PBE0-D3(BJ)//ωB97X-D3(BJ) gives the gas-phase ligand exchange Nb(CH3)3Cl2 + AlCl3 → Nb(CH3)2Cl3 + Al(CH3)Cl2 (remark: not checked against measurements) a ΔH$_{rxn}$ at 298 K of -15.6 kJ mol⁻¹. r2SCAN+rVV10//PBE0-D3(BJ) predicts that the gas-phase reaction Rh(Me-amd)(CO)2 → Rh(CO)2 + Me-amd (Me-amd: N,N'-dimethylacetamidinate) (remark: not checked against measurements) has an enthalpy of reaction at 298 K of 372.8 kJ mol⁻¹. RPBE//PBE0-D3(BJ) gives the gas-phase reaction Al(CH3CH(CH2)CH3)2(EtCp) → Al(cyclo[C(CH2)CHCHCHCH])(CH3CH(CH2)CH3)2 + CH3 (remark: not checked against measurements) an enthalpy of reaction at 298 K of 254.6 kJ mol⁻¹. PBE0-D3(BJ)//ωB97X-D3(BJ) gives the homogeneous gas-phase protolytic reaction between TaF$_5$ and HCl producing TaClF$_4$ and HF (remark: the same calculation in ωB97M-V missed its lab check on transition metals' reaction enthalpies) a ΔH$_{rxn}$ at 298 K of 26.6 kJ mol⁻¹.